Crystal, Space group, Theory, Result
LaAcPa₂O₈, I4̄m2, r²SCAN, n-type DOS effective mass 7.1 m_0; 300 K effective density of conduction-band states NC 4.7e+20 cm⁻³; energy distance from the lowest conduction band to the next 0.09 eV; hole effective mass mh* 1.4 m_0; DOS effective mass m*_DOS (holes) 4.1 m_0; effective density of states in the valence band at 300 K 2.1e+20 cm⁻³
Li₄Ho₃TmS₈, R3̄m, r²SCAN, n-type DOS effective mass 0.94 m_0; 300 K effective density of conduction-band states NC 2.3e+19 cm⁻³; energy distance from the lowest conduction band to the next 0.01 eV; hole effective mass mh* 0.96 m_0; DOS effective mass m*_DOS (holes) 2.8 m_0; effective density of states in the valence band at 300 K 1.2e+20 cm⁻³
C₁₂H₁₈F₄O₆, P2₁2₁2, r2SCAN+rVV10, n-type DOS effective mass 15 m_0; 300 K effective density of conduction-band states NC 1.5e+21 cm⁻³; energy distance from the lowest conduction band to the next 0.00 eV; hole effective mass mh* 16 m_0; DOS effective mass m*_DOS (holes) 13 m_0; effective density of states in the valence band at 300 K 1.2e+21 cm⁻³
Na2Hg2IrO6, C2/m, r²SCAN, n-type DOS effective mass 13 m_0; 300 K effective density of conduction-band states NC 1.1e+21 cm⁻³; splitting between the lowest CB and the next like-spin CB 0.32 eV; hole effective mass mh* 14 m_0; DOS effective mass m*_DOS (holes) 14 m_0; effective density of states in the valence band at 300 K 1.3e+21 cm⁻³
TlY(SO₄)₂, C2/m, r²SCAN, n-type DOS effective mass 0.73 m_0; 300 K effective density of conduction-band states NC 1.6e+19 cm⁻³; energy distance from the lowest conduction band to the next 0.33 eV; hole effective mass mh* 5.3 m_0; DOS effective mass m*_DOS (holes) 7.5 m_0; effective density of states in the valence band at 300 K 5.2e+20 cm⁻³
Pb₂PtBr₈, C2/m, r2SCAN+rVV10, n-type DOS effective mass 2.9 m_0; 300 K effective density of conduction-band states NC 1.3e+20 cm⁻³; energy distance from the lowest conduction band to the next 0.30 eV; hole effective mass mh* 1.8 m_0; DOS effective mass m*_DOS (holes) 2.8 m_0; effective density of states in the valence band at 300 K 1.2e+20 cm⁻³
Sr3LaCr2O8, Amm2, r2SCAN+U, n-type DOS effective mass 8.8 m_0; 300 K effective density of conduction-band states NC 6.6e+20 cm⁻³; splitting between the lowest CB and the next like-spin CB 1.79 eV; hole effective mass mh* 2.7 m_0; DOS effective mass m*_DOS (holes) 8.0 m_0; effective density of states in the valence band at 300 K 5.7e+20 cm⁻³
CaCoHf₂N₄, Cmcm, r²SCAN, n-type DOS effective mass 2.1 m_0; 300 K effective density of conduction-band states NC 7.4e+19 cm⁻³; splitting between the lowest CB and the next like-spin CB 0.00 eV; hole effective mass mh* 2.3 m_0; DOS effective mass m*_DOS (holes) 3.0 m_0; effective density of states in the valence band at 300 K 1.3e+20 cm⁻³